Q: What does LAK on r2SCAN geometries give for a Ga atom (bonded to 5 O; 2.54 Å from the defect) at interstitial H (charge -1; as a hydroxyl; nearest metals Ga at 2.5 Å, In at 2.6 Å, Zn at 2.8 Å, Zn at 2.9 Å and In at 3.1 Å) in InGaZnO4 in the amorphous state (remark: such values missed their lab check; a learned potential made the glass; it may ionize in a larger cell; metals trap two of the electrons, and in HSE06 such forms are almost never as stable as charge +1)?
A: The nuclear quadrupole coupling constant C_Q of ⁷¹Ga is -18.8 MHz.

Q: What does rev-vdW-DF2 give for the band of the C-H stretch of CH3 bonded to N (2 modes per cell) at the reacting site before the step O-H* + O-SiMe2(NMe2)* → (O)2SiMe2* + HNMe2 (earlier: SiMe2(NMe2)2 binds at O-H and loses NMe2 as HNMe2) on a-SiO2 terminated by OH at an areal density of 4.1 nm⁻² (simulation cell of 1.5 nm²) (remark: one small patch, and a learned potential made the glass)?
A: The ⟨d⟩ of the stretching bonds is 1.104 Å.